Calculations on face-centered cubic Ar (pressurized to 6 GPa) with HSE06+D3 yield an average volume per atom of 25.2 Å3/atom. Calculations on orthorhombic Nb2MoIr3Co6 (space group Pmmm) with DFT-PBEsol yield an average volume per atom of 12.6 Å3/atom. With DFT-PBEsol, we obtain for cubic CaCu3O4 (space group Pm-3n) an average volume per atom of 10.5 Å3/atom. Calculations on Cu2CdSiTe4 (space group Ama2) with PET-OMat-S+D3(BJ) (machine-learned potential) yield an average volume per atom of 27.4 Å3/atom. With SevenNet-0 (machine-learned potential), we obtain for monoclinic Pd8Ge2Bi (space group C2/m) an average volume per atom of 16.6 Å3/atom. With DFT-HSE06, we obtain for orthorhombic Mg2CdHg2Te5 (space group C222) an average volume per atom of 34.7 Å3/atom. With vdW-DF-cx, we obtain for Cd3Hg2Se5 (space group Imm2) an average volume per atom of 28.5 Å3/atom. Calculations on Hf5ZrAlAs2 (space group Amm2) with PET-MAD-S 1.6 (machine-learned potential) yield an average volume per atom of 19.6 Å3/atom.